Computed values

PdAgBi (P6₃/mmc, no. 194) by r2SCAN+rVV10 -> formation energy -0.09 eV/atom
Ta₁₂InGa₃C₈Sb (P3m1, no. 156) by r²SCAN -> formation energy -0.56 eV/atom
CuBe₃ (P4̄m2, no. 115) by r²SCAN -> formation energy -0.12 eV/atom
MgSiN (P3̄m1, no. 164) by r²SCAN -> formation energy -0.73 eV/atom